DFT results

LiNbO3-type magnesium titanate in No. 161, (11-20) surface plane, 7.6 Å thick film
functional: DFT-r2SCAN
γ_surf: 1.55 J/m2

CaNi2Ga in No. 194, (10-10) surface plane, 7.1 Å thick film
functional: DFT-HSE06
remark: doubtful: it includes the strain energy of another functional's geometry
γ_surf: 1.48 J/m2

In2PAs in No. 31, (100) surface plane, 10.6 Å thick film
functional: DFT-PBEsol
remark: doubtful: the k-mesh, or the interpolation on it, may be too coarse
γ_surf: 0.64 J/m2

Ag5Cu3 in No. 160, (11-20) surface plane, 7.0 Å thick film
functional: DFT-PBEsol
γ_surf: 1.23 J/m2